Computed values

the ruthenium aluminum silicide Ru$_2$AlSi$_2$ (P4/mmm, #123) was studied in DFT-r2SCAN, where its G equals 118 GPa and its Young's modulus E equals 297 GPa.

BaCuGa intermetallic (P6$_3$/mmc, #194) was studied in DFT-r2SCAN, where its formation energy equals -0.23 eV/atom.